First-principles data

unsaturated bond on a Si atom bonded to three N atoms, close to the interface of Si3N4 on the polar faces of Al0.25Ga0.75N, 1.0 Å into the amorphous Si3N4 from interface 2, the N face, (000-1), of Al0.25Ga0.75N against Si3N4, total charge +1, reaction: Si-H + H on an anion → bare Si + H2 by r2SCAN (remark: one path at one site in one model; the end is hardly a minimum; not checked against measurements) → product-state energy referenced to the neutral dangling bond alone, gaseous H2 and a hole at the valence band edge of Al0.25Ga0.75N -2.10 eV